{"formula": "LaSr2Zn2", "sg": "P4/mbm", "xc": "DFT-r2SCAN", "shear modulus [GPa]": 16.8, "Young's modulus [GPa]": 42.2, "Poisson ratio": 0.26, "density [g/cm³]": 4.54, "hydrostatic bulk modulus [GPa]": 29.0, "universal anisotropy index": 0.44}